G0W0 from r2SCAN (with r2SCAN's spin-orbit coupling added) predicts that ZrS3 (space group P21/m) has a theoretical least direct gap by G0W0 with spin-orbit coupling of 2.33 eV and a theoretical excess of the least direct gap over the band gap by G0W0 with spin-orbit coupling of 0.08 eV. G0W0 from r2SCAN (with r2SCAN's spin-orbit coupling added) predicts that RbInTe (space group P63mc) has a theoretical least direct gap by G0W0 with spin-orbit coupling of 1.87 eV and a theoretical excess of the least direct gap over the band gap by G0W0 with spin-orbit coupling of 0.10 eV. G0W0 from r2SCAN (with r2SCAN's spin-orbit coupling added) predicts that CdZn2Se3 (space group Cc) has a theoretical least direct gap by G0W0 with spin-orbit coupling of 2.18 eV and a theoretical excess of the least direct gap over the band gap by G0W0 with spin-orbit coupling of 0.00 eV. G0W0 from r2SCAN (with r2SCAN's spin-orbit coupling added) gives Ti3GeO8 (space group C222) a theoretical least direct gap by G0W0 with spin-orbit coupling of 4.21 eV and a theoretical excess of the least direct gap over the band gap by G0W0 with spin-orbit coupling of 0.03 eV. G0W0 from r2SCAN (with r2SCAN's spin-orbit coupling added) predicts that ZnAl2GeN4 (space group I-42m) has a theoretical least direct gap by G0W0 with spin-orbit coupling of 4.61 eV and a theoretical excess of the least direct gap over the band gap by G0W0 with spin-orbit coupling of 0.02 eV. G0W0 from r2SCAN (with r2SCAN's spin-orbit coupling added) predicts that K2LiGaAs2 (space group Ibam) has a theoretical least direct gap by G0W0 with spin-orbit coupling of 2.24 eV and a theoretical excess of the least direct gap over the band gap by G0W0 with spin-orbit coupling of 0.01 eV. G0W0 from r2SCAN (with r2SCAN's spin-orbit coupling added) gives Sb4Te3S3 (space group Pmc21) a theoretical least direct gap by G0W0 with spin-orbit coupling of 0.60 eV and a theoretical excess of the least direct gap over the band gap by G0W0 with spin-orbit coupling of 0.11 eV. G0W0 from r2SCAN (with r2SCAN's spin-orbit coupling added) predicts that Ca2GaPN4 (space group Pmn21) has a theoretical least direct gap by G0W0 with spin-orbit coupling of 2.94 eV and a theoretical excess of the least direct gap over the band gap by G0W0 with spin-orbit coupling of 0.02 eV. G0W0 from r2SCAN (with r2SCAN's spin-orbit coupling added) gives Mg2CdZnSe4 (space group I-42m) a theoretical least direct gap by G0W0 with spin-orbit coupling of 3.18 eV and a theoretical excess of the least direct gap over the band gap by G0W0 with spin-orbit coupling of 0.00 eV. G0W0 from r2SCAN (with r2SCAN's spin-orbit coupling added) predicts that Cs2W(O2)4 (space group P21/c) has a theoretical least direct gap by G0W0 with spin-orbit coupling of 5.52 eV and a theoretical excess of the least direct gap over the band gap by G0W0 with spin-orbit coupling of 0.05 eV. G0W0 from r2SCAN (with r2SCAN's spin-orbit coupling added) predicts that TlBiO3 (space group Pna21) has a theoretical least direct gap by G0W0 with spin-orbit coupling of 2.35 eV and a theoretical excess of the least direct gap over the band gap by G0W0 with spin-orbit coupling of 0.11 eV. G0W0 from r2SCAN (with r2SCAN's spin-orbit coupling added) gives Tl2MgSe2 (space group R-3m) a theoretical least direct gap by G0W0 with spin-orbit coupling of 1.86 eV and a theoretical excess of the least direct gap over the band gap by G0W0 with spin-orbit coupling of 0.92 eV. G0W0 from r2SCAN (with r2SCAN's spin-orbit coupling added) gives SrZn4Te5 (space group P3m1) a theoretical least direct gap by G0W0 with spin-orbit coupling of 1.74 eV and a theoretical excess of the least direct gap over the band gap by G0W0 with spin-orbit coupling of 0.00 eV. G0W0 from r2SCAN (with r2SCAN's spin-orbit coupling added) gives Mg2GeO4 (space group Pnma) a theoretical least direct gap by G0W0 with spin-orbit coupling of 6.82 eV and a theoretical excess of the least direct gap over the band gap by G0W0 with spin-orbit coupling of 0.00 eV. G0W0 from r2SCAN (with r2SCAN's spin-orbit coupling added) predicts that HfNbO4 (space group C2/m) has a theoretical least direct gap by G0W0 with spin-orbit coupling of 1.95 eV and a theoretical excess of the least direct gap over the band gap by G0W0 with spin-orbit coupling of 0.19 eV. G0W0 from r2SCAN (with r2SCAN's spin-orbit coupling added) predicts that K3BiSe3 (space group P213) has a theoretical least direct gap by G0W0 with spin-orbit coupling of 3.24 eV and a theoretical excess of the least direct gap over the band gap by G0W0 with spin-orbit coupling of 0.03 eV. G0W0 from r2SCAN (with r2SCAN's spin-orbit coupling added) predicts that cubic CsK2Sb has a theoretical least direct gap by G0W0 with spin-orbit coupling of 2.07 eV and a theoretical excess of the least direct gap over the band gap by G0W0 with spin-orbit coupling of 0.00 eV. G0W0 from r2SCAN (with r2SCAN's spin-orbit coupling added) gives Li2Sr2HfSe5 (space group C2/m) a theoretical least direct gap by G0W0 with spin-orbit coupling of 2.38 eV and a theoretical excess of the least direct gap over the band gap by G0W0 with spin-orbit coupling of 0.34 eV. G0W0 from r2SCAN (with r2SCAN's spin-orbit coupling added) gives LiLa(CO3)2 (space group C2/c) a theoretical least direct gap by G0W0 with spin-orbit coupling of 8.79 eV and a theoretical excess of the least direct gap over the band gap by G0W0 with spin-orbit coupling of 0.20 eV. G0W0 from r2SCAN (with r2SCAN's spin-orbit coupling added) predicts that KSrVO4 (space group Pnma) has a theoretical least direct gap by G0W0 with spin-orbit coupling of 6.63 eV and a theoretical excess of the least direct gap over the band gap by G0W0 with spin-orbit coupling of 0.00 eV. G0W0 from r2SCAN (with r2SCAN's spin-orbit coupling added) predicts that PdH6C4O4 (space group P21/m) has a theoretical least direct gap by G0W0 with spin-orbit coupling of 3.16 eV and a theoretical excess of the least direct gap over the band gap by G0W0 with spin-orbit coupling of 0.00 eV. G0W0 from r2SCAN (with r2SCAN's spin-orbit coupling added) gives MgCdZn2Se4 (space group I-42m) a theoretical least direct gap by G0W0 with spin-orbit coupling of 2.70 eV and a theoretical excess of the least direct gap over the band gap by G0W0 with spin-orbit coupling of 0.00 eV. G0W0 from r2SCAN (with r2SCAN's spin-orbit coupling added) predicts that BaV2O6 (space group C222) has a theoretical least direct gap by G0W0 with spin-orbit coupling of 5.16 eV and a theoretical excess of the least direct gap over the band gap by G0W0 with spin-orbit coupling of 0.06 eV. G0W0 from r2SCAN gives cubic CaSiO3 perovskite a theoretical least direct gap by G0W0 with spin-orbit coupling of 8.27 eV and a theoretical excess of the least direct gap over the band gap by G0W0 with spin-orbit coupling of 1.15 eV.